Computed values

Formula, Space group, Functional, Result, observed
In4ZnPd3, Im-3m, r2SCAN+rVV10, shear modulus G 21.2 GPa; elastic modulus 59.9 GPa, -
zinc-blende indium antimonide, -, r2SCAN+rVV10, mass density 5.67 g cm⁻³; decomposition energy (negative if stable) -183 meV atom⁻¹; atomisation energy per atom 2.92 eV atom⁻¹, "density 5780 kg/m³, or 5.78 g/cm³ (zincblende, 298 K), cohesive energy 2.81 eV per atom (heats of formation)"